First-principles data

hexagonal lanthanum sesquioxide, complex formed by an yttrium atom occupying a lanthanum lattice site and a strontium atom occupying a lanthanum lattice site, charge 0, spin 1/2, about C1 symmetry, nucleus: Sr with 7 O at 2.42 to 2.88 Å, part of the defect, 2.72 Å from the atom with the most spin / DFT-HSE06 (remark: a lower, rearranged state exists) / quadrupole coupling eQVzz/h of ⁸⁷Sr 53.0 MHz / field-gradient asymmetry η 0.60 / net spin on the atom (in its Voronoi cell) -0.007 electrons / net s spin on the atom (in its PAW sphere) -0.004 electrons / net p spin on the atom (in its PAW sphere) -0.001 electrons / net d spin on the atom (in its PAW sphere) -0.005 electrons